Computed values

HSE06+D3 run on Pt₂Se₈SnTi (Cm), two-dimensional structure, 2 layers thick finished: CBM depth below vacuum = 4.67 eV
SevenNet-0 (machine-learned potential) run on Al₂Co₃Ga₂ (R3̄m) finished: enthalpy of formation = -0.45 eV/atom
HSE12s run on (001)-oriented FeNi surface (I4₁/amd), film 12.4 angstroms in thickness finished: net magnetization = 2.08 μ_B/atom
DD-RSH-CAM run on ordered Hf₀.₂₅Ti₀.₇₅O₂ (Cm), neutral Ti vacancy (site 2 of 3), 36-site supercell (remark: doubtful: a hybrid seldom loses a moment, so this one has probably kept a false state from its start) finished: calculated maximum gap around the Fermi energy = 1.756 eV, calculated HOMO-LUMO energy gap ΔEHL = 0.939 eV, net μ_spin per cell = 0.000 μB, maximum spin magnetic moment on a single atom = 0.786 μB
r²SCAN run on CdGaSbSe (R3m), (11-20) surface, 19.4 Å film finished: CBM depth below vacuum = 4.07 eV
GGA-PBEsol run on S₄V₅ (I4/m), Sb incorporated on the vanadium sublattice (12-fold site), 1 in every 15 substituted finished: DOS within ~0.4 eV of EF = 0.726 states/eV per atom
HSE run on (010)-oriented CdKSnTe₄Tl surface (I222), film 16.8 angstroms in thickness finished: calculated minimum direct band gap = 2.005 eV
r²SCAN+rVV10 run on (010)-oriented O₆SrW₂ surface (C2/m), film 13.2 angstroms in thickness finished: calculated minimum direct band gap = 1.764 eV
HSE06+D3(BJ) run on Mo₂S₅TeW (Cm), two-dimensional structure, 2 layers thick finished: calculated band gap = 1.16 eV
r²SCAN+D3(BJ) run on HfPtS₆Sn (Cm) (remark: doubtful) finished: harmonic mean of the directional hole effective masses = 1.215 m_0
r²SCAN+SOC run on BaZn2Ga6 (P4/mmm), Ge substituting for Ga (10-fold site), 1 in 24 (remark: doubtful: it includes the strain energy of another functional's geometry) finished: energy of substitution = 0.45 eV
BEEF-vdW run on RhAsTe (Pca21), (010) surface, 12.3 Å film (remark: doubtful: it includes the strain energy of another functional's geometry) finished: surface energy σ = 0.68 J/m^2
rMS-RPBEl run on Ca₄MgSr, (110)-cut slab, ~8 Å thick, indexed on the ordered crystal's axes, outermost Ca replaced by Cd finished: DOS within ~0.2 eV of EF = 0.817 states/eV per atom
HSE run on InGa3Al2P6 (C2), neutral P interstitial, 36-atom cell (remark: doubtful) finished: calculated maximum gap around the Fermi energy = 0.673 eV
r²SCAN run on Ba4SeTe3 (Pmmm), Sb substituting for Te (site 2 of 2), 1 in 12 finished: net μ_spin per cell = 1 μB, maximum spin magnetic moment on a single atom = 0.590 μB
r²SCAN run on (010)-oriented Co₂Ni₄Pt surface (Imm2), film 8.7 angstroms in thickness finished: net magnetization = 1.05 μ_B/atom
r²SCAN run on ordered Ga₀.₅Al₀.₅P (C2) finished: lattice constant a = 5.467 Å, b = 16.39 Å, unit-cell edge length c = 5.468 Å
PBEsol+DMFT run on Ni3In (Pm-3m) finished: max. long-lived d moment (PM state) = 0.193 μB, largest unscreened (instantaneous) d-shell local moment = 0.998 μB, quasiparticle mass enhancement = 1.857
GGA-PBEsol run on AgIr₂Mg₆ (P3̄m1) finished: DOS within ~0.2 eV of EF = 0.427 states/eV per atom, modulus of rigidity (Hill average) = 30.52 GPa, E_Hill = 81.88 GPa, elastic stiffness constant C11 = 161.0 GPa, elastic stiffness constant C12 = 66.36 GPa, elastic stiffness constant C13 = 40.38 GPa
HISS run on cubic perovskite strontium metasilicate, Pt incorporated on the Si sublattice, 1 in every 8 substituted finished: calculated maximum gap around the Fermi energy = 4.793 eV, calculated HOMO-LUMO energy gap ΔEHL = 4.793 eV
r²SCAN+SOC run on Au₈CdCu₅Zn₂ (Cm), closely spaced impurity pair (remark: doubtful: it includes the strain energy of another functional's geometry) finished: pair interaction energy (negative = attractive) = -0.208 eV
LDA run on SrIrCoB2 (I-4m2), (100) surface, 5.6 Å film finished: E_vac − EF = 4.31 eV
GGA-PBEsol run on Nb5WMn4 (P4/mmm) finished: enthalpy of formation = -0.10 eV/atom
HSE run on BiSbSnTe₄ (P2/m), two-dimensional structure, 2 layers thick finished: ionization potential (IP) = 5.04 eV
GGA-PBEsol run on Fe6Ge2P (P-62m) finished: volume = 11.6 Å^3/atom
HSE run on magnesium tetraphosphide (MgP₄) (P1̄), Te incorporated on the P sublattice (4-fold site), 1 in every 24 substituted finished: calculated maximum gap around the Fermi energy = 0.802 eV, calculated HOMO-LUMO energy gap ΔEHL = 0.000 eV
r²SCAN run on CoFeGe₄La₂ (Pm) finished: DOS within ~0.4 eV of EF = 0.595 states/eV per atom, DOS spin polarization near EF = -14.75 %, maximum spin magnetic moment on a single atom = 2.020 μB
BLYP run on AgCl₆CuTl₂ (I4/mmm) finished: DOS within ~0.4 eV of EF = 0.234 states/eV per atom
HSE run on (110)-oriented zinc-blende lithium chloride surface, film 7.7 angstroms in thickness finished: surface energy σ = 0.22 J/m^2
r²SCAN run on (110)-oriented IrNiO₄ surface (I4₁md), film 4.4 angstroms in thickness (remark: doubtful: the cell isn't fully relaxed) finished: maximum spin magnetic moment on a single atom = 1.594 μB
HSE run on S₆TaZr₂, neutral Zr vacancy in a sheet, 27-site supercell (remark: doubtful) finished: E_vac − EF = 7.00 eV
r²SCAN run on Al₄CoRu₅TiW (Pmm2) finished: volumetric mass density = 9.238 g/cc, average nearest-neighbour interatomic distance = 2.559 Å, lattice constant a = 3.031 Å, b = 4.246 Å, unit-cell edge length c = 12.62 Å, average nearest-neighbor distance around Ru (CN = 8) = 2.606 Å